Simulation summary

When Li6CdIn in Amm2 is calculated with r²SCAN, the absorption of a small sphere in water (400 to 700 nm) is 24 μm²/μm³ and the absorption of a small sphere in water (700 to 1350 nm) is 4.2 μm²/μm³. We ran r²SCAN on NiRhIr2 in I-4m2 and found that its absorption of a small sphere in water (400 to 700 nm) is 6.9 μm²/μm³ and its absorption of a small sphere in water (700 to 1350 nm) is 1.8 μm²/μm³. When BaRhGa2 in Pmmn is calculated with r²SCAN, the absorption of a small sphere in water (400 to 700 nm) is 26 μm²/μm³ and the absorption of a small sphere in water (700 to 1350 nm) is 6.1 μm²/μm³. When Hf10Si7 in P-31m is calculated with r²SCAN, the absorption of a small sphere in water (400 to 700 nm) is 14 μm²/μm³ and the absorption of a small sphere in water (700 to 1350 nm) is 5.8 μm²/μm³. When La4ScZn5 in P4/mmm is calculated with r²SCAN, the absorption of a small sphere in water (400 to 700 nm) is 20 μm²/μm³ and the absorption of a small sphere in water (700 to 1350 nm) is 4.8 μm²/μm³. We ran r²SCAN on Ti2TaZn3 in P4/mmm and found that its absorption of a small sphere in water (400 to 700 nm) is 15 μm²/μm³ and its absorption of a small sphere in water (700 to 1350 nm) is 6.1 μm²/μm³. When ZrMnSi2 in Immm is calculated with r²SCAN, the absorption of a small sphere in water (400 to 700 nm) is 13 μm²/μm³ and the absorption of a small sphere in water (700 to 1350 nm) is 4.8 μm²/μm³. When Ba2AuIn2 in C2/m is calculated with r²SCAN, the absorption of a small sphere in water (400 to 700 nm) is 22 μm²/μm³ and the absorption of a small sphere in water (700 to 1350 nm) is 8.0 μm²/μm³. We ran r²SCAN on ScTaGa in P4/nmm and found that its absorption of a small sphere in water (400 to 700 nm) is 17 μm²/μm³ and its absorption of a small sphere in water (700 to 1350 nm) is 4.2 μm²/μm³. When Sc8C3ON3 in R-3m is calculated with r²SCAN, the absorption of a small sphere in water (400 to 700 nm) is 18 μm²/μm³ and the absorption of a small sphere in water (700 to 1350 nm) is 9.9 μm²/μm³. We ran r²SCAN on plutonium disulfide in P4/nmm and found that its absorption of a small sphere in water (400 to 700 nm) is 23 μm²/μm³ and its absorption of a small sphere in water (700 to 1350 nm) is 7.8 μm²/μm³. When RhPd2Au in R-3m is calculated with r²SCAN, the absorption of a small sphere in water (400 to 700 nm) is 13 μm²/μm³ and the absorption of a small sphere in water (700 to 1350 nm) is 3.1 μm²/μm³. When Sr2Rh3IrGa4 in P-4m2 is calculated with r²SCAN, the absorption of a small sphere in water (400 to 700 nm) is 21 μm²/μm³ and the absorption of a small sphere in water (700 to 1350 nm) is 4.9 μm²/μm³. When Pd6Zn2Bi in C2/m is calculated with r²SCAN, the absorption of a small sphere in water (400 to 700 nm) is 19 μm²/μm³ and the absorption of a small sphere in water (700 to 1350 nm) is 4.3 μm²/μm³. When BaMg3Pt2 in C2/m is calculated with r²SCAN, the absorption of a small sphere in water (400 to 700 nm) is 28 μm²/μm³ and the absorption of a small sphere in water (700 to 1350 nm) is 4.9 μm²/μm³. When LaHfNbIr2 in I-4m2 is calculated with r²SCAN, the absorption of a small sphere in water (400 to 700 nm) is 14 μm²/μm³ and the absorption of a small sphere in water (700 to 1350 nm) is 5.8 μm²/μm³. We ran r²SCAN on Pd3InSb2 in P21/m and found that its absorption of a small sphere in water (400 to 700 nm) is 16 μm²/μm³ and its absorption of a small sphere in water (700 to 1350 nm) is 4.3 μm²/μm³. We ran r²SCAN on ScZr5N6 in C2/m and found that its absorption of a small sphere in water (400 to 700 nm) is 63 μm²/μm³ and its absorption of a small sphere in water (700 to 1350 nm) is 0.89 μm²/μm³. When CaAgBi in P63/mmc is calculated with r2SCAN+rVV10, the absorption of a small sphere in water (400 to 700 nm) is 10 μm²/μm³ and the absorption of a small sphere in water (700 to 1350 nm) is 1.8 μm²/μm³. When MgMoRu2 in Fm-3m is calculated with r²SCAN, the absorption of a small sphere in water (400 to 700 nm) is 5.6 μm²/μm³ and the absorption of a small sphere in water (700 to 1350 nm) is 2.0 μm²/μm³. We ran r²SCAN on Y3CoC4 in P-1 and found that its absorption of a small sphere in water (400 to 700 nm) is 20 μm²/μm³ and its absorption of a small sphere in water (700 to 1350 nm) is 6.0 μm²/μm³. When Mg2Pd4Al3 in C2/m is calculated with r²SCAN, the absorption of a small sphere in water (400 to 700 nm) is 30 μm²/μm³ and the absorption of a small sphere in water (700 to 1350 nm) is 3.5 μm²/μm³. We ran r²SCAN on ZrNi2Si2 in I4/mmm and found that its absorption of a small sphere in water (400 to 700 nm) is 15 μm²/μm³ and its absorption of a small sphere in water (700 to 1350 nm) is 8.7 μm²/μm³. When Hf3ZrC2Se2 in P3m1 is calculated with r²SCAN, the absorption of a small sphere in water (400 to 700 nm) is 21 μm²/μm³ and the absorption of a small sphere in water (700 to 1350 nm) is 5.4 μm²/μm³.